Computed values

MEAM (force field) gives Co3NiAl4 [#229] a mean atomic volume of 12 Å^3/atom. MACE-MPA-0 (machine-learned potential) gives CuAl5O8 [#53] a mean atomic volume of 10 Å^3/atom. PBE+D3(BJ) predicts that WMoTe4 [Pmn21] has a mean atomic volume of 25 Å^3/atom. PET-OMat-S (machine-learned potential) predicts that LaPdPt4 [Cmmm] has a mean atomic volume of 19 Å^3/atom. PET-OMAD-S (machine-learned potential) predicts that Ga2Al2P3As [#38] has a mean atomic volume of 21 Å^3/atom. SevenNet-l3i5 (machine-learned potential) predicts that IrCS4 [#14] has a mean atomic volume of 19 Å^3/atom. r²SCAN gives MgCd3O4 [Pm-3m] a mean atomic volume of 12 Å^3/atom. GGA-PBEsol gives TaNb2W3C5 [#8] a mean atomic volume of 11 Å^3/atom. GGA-PBEsol gives Mg5HgSTe2Se3 [#8] a mean atomic volume of 28 Å^3/atom. vdW-DF-cx predicts that NbMoSe4 [#8] has a mean atomic volume of 21 Å^3/atom. r²SCAN gives Sc2GeHfO7 [#8] a mean atomic volume of 14 Å^3/atom. DFT-LDA predicts that LaIr3 [#166] has a mean atomic volume of 18 Å^3/atom.